When ordered AlP0.25As0.75 (#25) (biaxially strained by +1.5% in the (001) plane) is calculated with PBEsol (remark: doubtful), the effective mass of electrons is 0.33 m0. When BFN (Ba2FeNbO6) (#123) (ordered P4/mmm structure with 67% unlike-atom pairs) is calculated with PBEsol, the net spin moment is 0.4 μ_B/atom. We ran PBE on ordered In0.5Ga0.5P0.5Sb0.5 (#25) (+2.4% (100) biaxial strain, out-of-plane dimension fixed) and found that its strain-induced change in total energy is 12.12 meV atom⁻¹ and its average in-plane stress (tensile positive) is 2.772 GPa. When CdGeO2Br2 (#25) is calculated with PBE+D3(BJ), the atomic volume is 19 Å3/atom. We ran PBE on the zirconium manganese gallium germanide Zr6Mn7Ga8Ge8 (#139) and found that its atomic volume is 16 Å3/atom. When the sodium cadmium chromium fluoride Na2CdCrF7 (#46) is calculated with PBE+U, the atomic volume is 15 Å3/atom. We ran PBE on chalcopyrite-type LiPN2 (biaxially strained by -1% in the (001) plane) (remark: without LO-TO splitting) and found that its highest optical phonon frequency at Γ is 1020 cm^-1. We ran PBEsol on the scandium gallium oxide Sc3GaO6 (#146) (+3% (11-20) biaxial strain, out-of-plane dimension fixed) (remark: doubtful) and found that its hole effective mass (harmonic mean over directions) is 1.354 m0. We ran PET-OMat-S (machine-learned potential) on the cesium cadmium lead bromide Cs2CdPbBr6 (#225) (biaxially strained by -1% in the (001) plane) and found that its atomic volume is 39 Å3/atom. We ran r2SCAN on the rubidium platinum nickel fluoride RbPtNiF5 (#74) and found that its maximum spin magnetic moment on a single atom is 1.740 Bohr magnetons. When WSeTe (#156) is calculated with HSE06@PBE, the calculated minimum direct band gap is 0.743 eV. When ordered Si0.5Ge0.5 (#186) (biaxially strained by -4.5% in the (0001) plane) is calculated with LDA, the atomic volume is 19 Å3/atom. We ran PBEsol on the titanium tantalum vanadium carbide TiTa2V5C4 (#156) and found that its electronic density of states near the Fermi level (within about 0.4 eV) is 0.639 states/eV per atom. We ran PBE on yttrium orthoaluminate (YAlO3) (#167) (initial structure: R3c) and found that its formation energy from the elements is -3.3 eV atom⁻¹. When YAlO3 (perovskite, Pnma) is measured, the formation enthalpy is -1813.4 kJ/mol (298 K). When the Ag-Pb compound Ag2Pb (#225) is calculated with SCAN, the average Fermi velocity is 10.72 10⁵ m/s. When the magnesium sulfide MgS2 (#166) is calculated with HSE06@PBE, the calculated minimum direct band gap is 2.183 eV. When Ti4GeSi7 (C2) (+1% uniaxial strain along [001]) is calculated with r2SCAN, the atomic volume is 14 Å3/atom. We ran SCAN on the titanium hafnium niobium oxide TiHf2NbO8 (#47) (biaxially strained by +2.4% in the (100) plane) (remark: doubtful: the run may have ended in a false, metastable or unconverged electronic or spin state) and found that its net spin moment is 0.0 μ_B/atom. When the niobium zirconium oxide NbZrO4 (#123) (uniaxial strain ε = +1.2% along [110]) is calculated with PBE, the atomic volume is 11 Å3/atom. We ran PBEsol on the Nb-Cu-Al compound Nb2CuAl (#47) (biaxially strained by +0.5% in the (001) plane) (remark: doubtful) and found that its average Fermi velocity is 3.547 10⁵ m/s. We ran PBE on MnCoC2O6 (R-3) (-2.25% biaxial strain in the (0001) plane) and found that its net spin moment is 0.2 μ_B/atom. When TaNb3P4 (P1) (P1 order with 38% unlike pairs) is calculated with MACE-MPA-0 (machine-learned potential), the energy relative to the ordered Cm structure is 0.100 meV atom⁻¹. We ran SevenNet-0 (machine-learned potential) on HfZr3C4 (Pm-3m) (+1% uniaxial strain along [111]) and found that its strain-induced change in total energy is 1.290 meV atom⁻¹ and its applied uniaxial stress (σ > 0 for tension) is 3.194 GPa. We ran PBE on the W-Ru-Cu-Al compound WRuCuAl (#47) (at p = 2.5 GPa) and found that its electronic density of states near the Fermi level (within about 0.2 eV) is 0.480 states/eV per atom and its average Fermi velocity is 4.990 10⁵ m/s. When a sheet of MgSnS2 (+4% uniaxial strain along a shortest lattice vector, other dimensions held) is calculated with LDA (remark: doubtful), the electron affinity is 4.9 eV. When the platinum cobalt nickel silicide PtCo2NiSi8 (#12) is calculated with GFN1-xTB (tight binding) (remark: without LO-TO splitting), the highest optical phonon frequency at Γ is 377 cm^-1. When layered perovskite strontium orthotitanate (biaxially strained by +2% in the (110) plane) is calculated with GW (G0W0 from PBE), the calculated minimum direct band gap is 3.854 eV. When ordered InGa0.5Al0.5Se3 (#187) is calculated with MACE-MPA-0 (machine-learned potential) (remark: without LO-TO splitting), the highest optical phonon frequency at Γ is 311 cm^-1. When a 2D slab of BiSbSTe2 is calculated with PBE (remark: without LO-TO splitting), the highest optical phonon frequency at Γ is 214 cm^-1. When ordered Sc0.25Ga0.25Al0.5N (#111) (at p = 15 GPa) is calculated with PBEsol, the static εr is 10. We ran PBE+D3 on Li4SrSe2I2 (#123) and found that its bulk modulus B0 is 25 GPa. We ran GW (G0W0 from PBE) on the barium tin titanium oxide Ba2SnTiO6 (#123) (at p = 16 GPa) and found that its calculated energy band gap is 3.7 eV.